First-principles data

With r2SCAN+rVV10, we obtain for the reaction SiMe3Cl → SiMe3* + Cl* (SiMe3Cl = chlorotrimethylsilane) on clean (100) surface of TiN (in-plane cell area 1.16 nm²) (remark: its electronic state is in doubt) a q_Bader of the reacting Ti atom at the transition state of 1.90 e, a q_Bader of the reacting Si atom at the transition state of 2.44 e and a q_Bader of the reacting Cl atom at the transition state of -0.73 e.

With r2SCAN+rVV10, we obtain for the reaction Ru(tmm)(CO)3 → Ru(tmm)(CO)2* + CO* (with further changes of bonds; Ru(tmm)(CO)3 = tricarbonyl(trimethylenemethane)ruthenium) on bare C54 TiSi₂(001) surface (in-plane cell area 1.57 nm²) (remark: other bonds change too; the slab has a lower form) a q_Bader of the reacting Ti atom at the transition state of 1.30 e, a q_Bader of the reacting Si atom at the transition state of 0.29 e, a q_Bader of the reacting Ru atom at the transition state of 0.33 e and a q_Bader of the reacting C atom at the transition state of -0.05 e.

With r2SCAN+rVV10, we obtain for the reaction OH* + aniline → NHPh* + H2O on amorphous TiO₂ film surface with an areal OH density of 4.1/nm² (in-plane cell area 1.46 nm²) (remark: one patch of a glass that a learned potential made) a q_Bader of the reacting Ti atom at the transition state of 2.35 e, a q_Bader of the reacting O atom at the transition state of -1.20 e, a q_Bader of the reacting N atom at the transition state of -1.28 e and a q_Bader of the reacting H atom at the transition state of 0.57 e.